At the r2SCAN meta-GGA level, Ca2Ag7Zn [P-4m2] shows a n(Ag 4d) per atom summed over filled states of 9.9, a centroid of the occupied Ag 4d PDOS (E_F = 0) of -4.94 eV, a n(Zn 3d) per atom summed over filled states of 10 and a centroid of the occupied Zn 3d PDOS (E_F = 0) of -7.46 eV.

At the r2SCAN meta-GGA level, Fe5WHf2B2 [P4/mbm, tetragonal] shows a n(Hf 5d) per atom summed over filled states of 3.1, a centroid of the occupied Hf 5d PDOS (E_F = 0) of -3.04 eV, a n(W 5d) per atom summed over filled states of 4.9, a centroid of the occupied W 5d PDOS (E_F = 0) of -3.53 eV, a n(Fe 3d) per atom summed over filled states of 6.9 and a centroid of the occupied Fe 3d PDOS (E_F = 0) of -2.16 eV.

At the r2SCAN meta-GGA level, Ga2FeS4 [I-42m, tetragonal] shows a n(Fe 3d) per atom summed over filled states of 6.4, a mean energy of the filled iron 3d states measured from the valence band edge of -2.95 eV, a n(Ga 4s) per atom summed over filled states of 1.0, a mean energy of the filled gallium 4s states measured from the valence band edge of -8.40 eV, a n(Ga 4p) per atom summed over filled states of 1.7 and a n(S 3p) per atom summed over filled states of 4.7.

At the r2SCAN meta-GGA level, GaAu6Cu [I4/mmm, tetragonal] shows a n(Cu 3d) per atom summed over filled states of 9.8, a centroid of the occupied Cu 3d PDOS (E_F = 0) of -2.71 eV, a n(Au 5d) per atom summed over filled states of 9.7, a centroid of the occupied Au 5d PDOS (E_F = 0) of -4.61 eV, a n(Ga 4s) per atom summed over filled states of 1.4 and a centroid of the occupied Ga 4s PDOS (E_F = 0) of -7.29 eV.

According to r2SCAN meta-GGA, Ag2Ta2O7 [Fd-3m] has a n(Ag 4d) per atom summed over filled states of 9.5, a centroid of the occupied Ag 4d PDOS (E_F = 0) of -2.29 eV, a n(Ta 5d) per atom summed over filled states of 2.3, a centroid of the occupied Ta 5d PDOS (E_F = 0) of -3.92 eV, a n(O 2p) per atom summed over filled states of 4.9 and a centroid of the occupied O 2p PDOS (E_F = 0) of -2.46 eV.

At the r²SCAN+U level, W6BaO18 [C2/m, monoclinic] shows a n(Ba 5p) per atom summed over filled states of 5.9, a centroid of the occupied Ba 5p PDOS (E_F = 0) of -13.28 eV, a n(W 5d) per atom summed over filled states of 3.1, a centroid of the occupied W 5d PDOS (E_F = 0) of -6.50 eV, a n(O 2p) per atom summed over filled states of 4.9 and a centroid of the occupied O 2p PDOS (E_F = 0) of -5.15 eV.

At the r²SCAN+rVV10 level, C2H6CuISe [P21/c] shows a n(Cu 3d) per atom summed over filled states of 9.8, a mean energy of the filled copper 3d states measured from the valence band edge of -1.48 eV, a n(C 2p) per atom summed over filled states of 3.4, a n(H 1s) per atom summed over filled states of 0.6, a mean energy of the filled hydrogen 1s states measured from the valence band edge of -6.43 eV and a n(Se 4p) per atom summed over filled states of 4.0.

According to r2SCAN meta-GGA, InAu2PdBa8 [P2/m, monoclinic] has a n(Ba 5p) per atom summed over filled states of 6.0, a centroid of the occupied Ba 5p PDOS (E_F = 0) of -14.60 eV, a n(Pd 4d) per atom summed over filled states of 9.7, a centroid of the occupied Pd 4d PDOS (E_F = 0) of -2.99 eV, a n(Au 5d) per atom summed over filled states of 9.9 and a centroid of the occupied Au 5d PDOS (E_F = 0) of -4.83 eV.